DFT results

alpha-cristobalite SiO2 (101) surface carrying 4.9 × 10¹⁴ single silanols/cm², band of the antisymmetric C-H stretch of CH3 bonded to C (6 modes per cell) at the reacting site after the step O-H* + Hf(OEt)4 → O-Hf(OEt)3* + EtOH, 1.6 nm² cell by PBEsol (remark: not checked against measurements; the product may have lower forms) => out-of-plane IR intensity per cell 27 km/mol